According to r2SCAN, rhombohedral InGaSeTe (R3m) (remark: doubtful: it includes the strain energy of another functional's geometry) has a formation energy from the elements of -0.54 eV atom⁻¹. According to PBE, trigonal Ge3Si2C3 (P3m1) has a mean density of states in a window of roughly ±0.2 eV centred on EF of 0.139 states/eV per atom. According to vdW-DF, monoclinic Ta2TiCN2 (Cm) has a formation energy from the elements of -1.10 eV atom⁻¹. At the HSE06@PBE level, monoclinic Hf3Zr3N4O6 (Cm) (ε_[010] = +3%, uniaxial) shows a calculated Eg (direct) of 4.355 eV. According to r2SCAN, tetragonal CoPd2Fe (P4/mmm) has a magnetic moment per atom of 1.49 μ_B/atom. According to PBE, rhombohedral Zn3Ga2O6 (R3m) (remark: doubtful: it includes the strain energy of another functional's geometry) has a formation energy from the elements of -1.63 eV atom⁻¹. At the CHGNet 0.3.0 (machine-learned potential) level, Ta2O5 (Pmmn) (+0.75% biaxial strain in the (010) plane) shows a strain energy per atom of 1.444 meV atom⁻¹ and a mean in-plane stress (negative in compression) of 2.028 GPa. According to PBEsol, orthorhombic ordered Sn0.5Si0.5O2 (Fmmm) has a formation energy from the elements of -1.96 eV atom⁻¹. According to PBEsol, orthorhombic ZrTa2NbN4 (Cmmm) (P = 3 GPa) has a mean density of states in a window of roughly ±0.2 eV centred on EF of 0.381 states/eV per atom. According to r2SCAN, hexagonal YNbInC (P6_3mc) (lattice fixed to that of ScNbInC) has a mean density of states in a window of roughly ±0.2 eV centred on EF of 0.346 states/eV per atom. At the PBE+U level, tetragonal Lu4Mn3O10 (I4/mmm) shows a formation energy from the elements of -2.81 eV atom⁻¹. According to PBEsol, La2TiCoO6 (Fm-3m) (at 4 GPa) (remark: doubtful) has a mean atomic volume of 11.2 Å³ per atom.